Calculations on ordered Mg₀.₂Zn₀.₈Se₀.₂Te₀.₅S₀.₃ (Pm) with DFT (LDA) (remark: doubtful: it includes the strain energy of another functional's geometry) yield a MgZn₄SeTe₄–MgZn₄SeS₄ mixing energy (R3m endmembers as reference) of 15.71 meV per atom.